Calculated properties

r2SCAN run on TiAlBr6 (space group R-3) finished: ΔHf = -1.3 eV atom⁻¹
r²SCAN-L run on HgMg7S6Se2 (space group P3m1) finished: theoretical band gap = 1.6 eV
ωB97X run on TlMgBiI6 (space group P312) finished: theoretical smallest valence-to-conduction band gap at the same k-point = 7.345 eV
CHGNet 0.3.0 (machine-learned potential) run on Sc6TeO12 (space group R-3) finished: cell volume per atom = 12 Å^3/atom